DFT results

intermetallic Mg3NbIr4 (space group P4/mmm, No. 123) by DFT (r2SCAN) -> density of electronic states g(E) within roughly 0.4 eV on either side of the Fermi level 0.249 states/eV per atom
Ir7Ge2Si2 (space group P3m1, No. 156) by DFT (PBEsol) -> density of electronic states g(E) within roughly 0.4 eV on either side of the Fermi level 0.546 states/eV per atom
ScMn2Al5 (space group I4/mmm), +0.8% biaxial strain in the (001) plane by TM -> density of electronic states g(E) within roughly 0.4 eV on either side of the Fermi level 0.444 states/eV per atom, largest local magnetic moment (spin contribution) 2.554 Bohr magnetons
FeCo2Ni9 (space group P4/mmm) by hybrid DFT (HSE06) (remark: doubtful: the cells may be in different spin or electronic states, so their differences needn't come from the stated change) -> density of electronic states g(E) within roughly 0.4 eV on either side of the Fermi level 0.278 states/eV per atom, spin polarisation of the electronic states near the Fermi level -20.36 %, largest local magnetic moment (spin contribution) 3.449 Bohr magnetons
intermetallic Zr4In2AlGa (space group Cmmm, No. 65), (001) biaxial strain, ε = -1% by DFT (PBEsol) (remark: doubtful: the average over energy may be far from the value at the Fermi level itself, and can even change the other way) -> density of electronic states g(E) within roughly 0.4 eV on either side of the Fermi level 0.666 states/eV per atom
vanadium diselenide (VSe2) (space group P-3m1, No. 164), spin-unpolarized by DFT (LDA) -> density of electronic states g(E) within roughly 0.4 eV on either side of the Fermi level 0.651 states/eV per atom, ΔE with respect to the FM-initialized state 0.00 meV per V atom
Ti2TaMoCo12 (space group Fmm2), at 2.5 GPa by DFT (r2SCAN) (remark: doubtful) -> density of electronic states g(E) within roughly 0.4 eV on either side of the Fermi level 0.963 states/eV per atom, spin polarisation of the electronic states near the Fermi level -50.21 %, largest local magnetic moment (spin contribution) 1.362 Bohr magnetons
tantalum oxide Ta6O (space group C2/m, No. 12), at a pressure of 3 GPa by DFT (PBEsol) -> density of electronic states g(E) within roughly 0.4 eV on either side of the Fermi level 0.653 states/eV per atom
YRu3AlSn (space group P63/mmc), +1.2% biaxial strain in the (0001) plane by DFT (PBEsol) -> density of electronic states g(E) within roughly 0.4 eV on either side of the Fermi level 1.118 states/eV per atom, energy relative to the unstrained structure 3.513 meV/atom, mean in-plane stress (negative in compression) 2.789 GPa
nickel gold nitride Ni3AuN (space group Pm-3m, No. 221) by MGGAC -> density of electronic states g(E) within roughly 0.4 eV on either side of the Fermi level 1.127 states/eV per atom
Ta4Te7S (space group Pm), +4.5% biaxial strain in the (001) plane by TASK -> density of electronic states g(E) within roughly 0.4 eV on either side of the Fermi level 0.480 states/eV per atom
Sn4SSe6Te (space group P3m1, No. 156), uniaxial [11-20] strain of +1.5% by r2SCAN+D3(BJ) -> density of electronic states g(E) within roughly 0.4 eV on either side of the Fermi level 0.130 states/eV per atom, energy relative to the unstrained structure 1.438 meV/atom, tension-positive uniaxial stress 1.156 GPa